compound  space group  functional  wavenumber of the most intense infrared band [1/cm]  integrated intensity of the strongest infrared absorption band [km/mol]  infrared intensity sum [km/mol]  highest LO frequency of the IR-active modes [1/cm]
cobalt monogermanide  No. 62  r2SCAN+U and PBEsol+U  223  426  1222  307
MgMnO(PO4)  No. 9  r2SCAN+U and HSE06  637  1262  6703  1150
digallium triselenide  No. 12  r2SCAN+rVV10 and r2SCAN  159  372  980  304
TbCl2F  No. 15  r2SCAN meta-GGA  428  283  1108  524
Mg4Se3S  No. 160  r2SCAN+rVV10 and r2SCAN  283  892  2461  396
MnFeS2  No. 115  r2SCAN+U+rVV10 and HSE06  264  873  1219  352
La2ZnTi3O10  I-4m2  r2SCAN meta-GGA  224  6061  25572  842
caesium nitrite  No. 152  r2SCAN meta-GGA  1246  785  1258  1350
Na4Mn2O5  No. 70  r2SCAN+U and HSE06  453  2261  5253  678
FeGaTeO6  No. 163  r2SCAN+U and HSE06  512  1829  8122  755
PdAlCr4S8  No. 119  r2SCAN and PBEsol+U  405  1424  3906  421
Sr2YCu2AlO7  Ima2  r2SCAN and HSE06  812  977  8342  875
BaGd2ZnO5  No. 62  r2SCAN and HSE06  286  1423  6947  593
Sr2AgGaF8  No. 12  r2SCAN meta-GGA  294  479  2522  545
CaCrO(AsO4)  C2/c  r2SCAN+U and HSE06  624  1551  5963  887
MgVSi2O6  No. 15  r2SCAN+U and HSE06  947  1083  6929  1149
Ba2CaSnSe4  No. 10  r2SCAN+rVV10 and r2SCAN  110  443  2287  213
Zn3SeS2  Cc  r2SCAN meta-GGA  277  328  1476  337
CsZr2(PO4)3  R-3c  r2SCAN meta-GGA  991  9602  21723  1205
RbCO2N5  No. 9  r2SCAN meta-GGA  1551  352  1545  1569
Ba3Bi2O6  No. 2  r2SCAN meta-GGA  529  751  6905  639
Ti2NiRuSb2  No. 122  r2SCAN meta-GGA  244  1745  3522  294
YAuO3  No. 11  r2SCAN meta-GGA  546  610  3142  710
GaZrF5  No. 14  r2SCAN meta-GGA  418  667  3063  593